{"formula": "hexagonal TiMg", "sg": "P6̄m2", "xc": "LDA", "formation energy [eV atom⁻¹]": 0.22}
{"formula": "orthorhombic Ni₂CoIn₃", "sg": "Cmmm", "xc": "rSCAN", "remark": "doubtful: the average over energy may be far from the value at the Fermi level itself, and can even change the other way", "density of states N(E) averaged over approximately E_F ± 0.2 eV [states/eV per atom]": 0.564}